Calculated properties

| compound | symmetry | system | theory | remark | E_form [eV] |
|---|---|---|---|---|---|
| Ge2Sb4STe7 | Cm | neutral antisite S on the Ge sublattice (S_Ge) (6-fold site), vs. pure elements, 42 atoms/cell | PET-MAD-S 1.6 (machine-learned potential) | doubtful: it includes the strain energy of another functional's geometry | 0.94 |